In2AlGa3As4Sb2 [Cm] by HSE06 hybrid DFT => ΔH_mix relative to InGa2As2Sb (Cm) and InAl2As2Sb (Cm) 7.140 meV per atom